Computed values

cubic Ra$_2$YSbO$_6$ (Fm$\bar{3}$m) by DFT (LDA) (remark: doubtful: it includes the strain energy of another functional's geometry) => E$_f$ -3.05 eV/atom
tetragonal ordered Mg$_{0.5}$Zn$_{0.5}$Zr$_2$ (P4/mmm) by DFT-r2SCAN => E$_f$ -0.10 eV/atom
ordered ReS₁.₅Te₀.₅ (Pm, #6) by rev-vdW-DF2 => E$_f$ -0.33 eV/atom
monoclinic ZnInGa$_3$ (Cm) by DFT-PBEsol => E$_f$ 0.02 eV/atom
tetragonal MgCo$_2$B$_2$ (I4/mmm) by DFT-r2SCAN => E$_f$ -0.24 eV/atom
rhombohedral MgCd$_2$Sn$_2$Se$_5$ (R3m) by r2SCAN+rVV10+SOC => E$_f$ -0.71 eV/atom
trigonal LaAu$_2$AgAl$_2$ (P$\bar{3}$m1) by DFT-PBEsol => E$_f$ -0.60 eV/atom
GaAlTe2Se (Cc) by DFT-PBEsol => E$_f$ -0.43 eV/atom
rhombohedral SrIrZn$_2$ (R3m) by r2SCAN+SOC => E$_f$ -0.33 eV/atom
Ti3Pt2PdCu2Al (Amm2) by DFT-r2SCAN => E$_f$ -0.66 eV/atom
rhombohedral ordered Ba$_3$Mg$_{0.5}$Zn$_{0.5}$S$_4$ (R32) by DFT-HSE06 => E$_f$ -2.00 eV/atom
orthorhombic LiCd$_2$InSe$_2$S$_2$ (Fmm2) by DFT-PBEsol => E$_f$ -0.75 eV/atom
orthorhombic ZnGa$_3$Ge$_4$ (Imm2) by PET-OMAD-S (machine-learned potential) (remark: doubtful: it relaxed to a cell whose proportions differ from the given one's by over 8%) => E$_f$ 0.14 eV/atom
tetragonal ordered In$_{0.4}$Ga$_{0.4}$Al$_{0.2}$P (I$\bar{4}$m2) by DFT-HSE06 (remark: doubtful: it includes the strain energy of another functional's geometry) => E$_f$ -0.47 eV/atom
tetragonal HgAl$_2$Se$_4$ (P$\bar{4}$2m) by DFT-PBEsol => E$_f$ -0.65 eV/atom
monoclinic ordered Zr$_{0.25}$Ti$_{0.75}$Si (Pm) by SevenNet-l3i5 (machine-learned potential) => E$_f$ -0.80 eV/atom
rhombohedral Mo$_3$TeS$_8$ (R$\bar{3}$m) by rev-vdW-DF2 (remark: doubtful: it includes the strain energy of another functional's geometry) => E$_f$ -0.41 eV/atom
ScTiCu2 (Pmma) by SevenNet-l3i5 (machine-learned potential) (remark: doubtful) => E$_f$ -0.18 eV/atom
InAgSn8 (C222) by MS-B86bl => E$_f$ 0.03 eV/atom
trigonal Co$_3$Ag$_2$Ni$_3$ (P3m1) by DFT-HSE06 => E$_f$ 0.07 eV/atom
orthorhombic ordered AgGe$_{0.5}$Si$_{0.5}$S$_2$ (Fmm2) by DFT-HSE06 => E$_f$ -0.37 eV/atom
tetragonal PdNiSn$_4$ (P4/mmm) by PET-OMat-S (machine-learned potential) => E$_f$ -0.26 eV/atom
hexagonal TiNbAlC (P$\bar{6}$m2) by DFT-HSE06 (remark: doubtful: it includes the strain energy of another functional's geometry) => E$_f$ -0.79 eV/atom
orthorhombic CaMoO$_4$ (calcium molybdenum oxide) (Cmcm) by DFT-HSE06 (remark: doubtful: it includes the strain energy of another functional's geometry) => E$_f$ -2.48 eV/atom; vs measured: CaMoO4 (I41/a): formation enthalpy -1541.4 kJ/mol, or -2.6626 eV/atom (single crystal, 298 K)
monoclinic ordered GeS$_{0.5}$Te$_{0.5}$Se (Cm) by rVV10 => E$_f$ -0.14 eV/atom
tetragonal ordered Mg$_{0.5}$Hg$_{0.5}$PbP$_2$ (I$\bar{4}$) by PET-MAD-S 1.6 (machine-learned potential) => E$_f$ -0.02 eV/atom
monoclinic CuZnScSe$_3$ (Cm) by DFT-r2SCAN => E$_f$ -1.02 eV/atom
V2SnPtS8 (P3m1) by r2SCAN+rVV10 => E$_f$ -0.78 eV/atom
rhombohedral Ag$_2$Pd$_3$Sn$_2$ (R3m) by DFT (LDA) => E$_f$ -0.35 eV/atom
rhombohedral TiNb$_2$AlC$_3$ (R3m) by DFT-HSE06 (remark: doubtful: it includes the strain energy of another functional's geometry) => E$_f$ -0.42 eV/atom
tetragonal Zr$_2$TiNbGe$_2$ (P$\bar{4}$m2) by WC (remark: doubtful: it includes the strain energy of another functional's geometry) => E$_f$ -0.78 eV/atom
tetragonal Ag$_8$Al (I4/mmm) by mBEEF (remark: doubtful: it includes the strain energy of another functional's geometry) => E$_f$ -0.05 eV/atom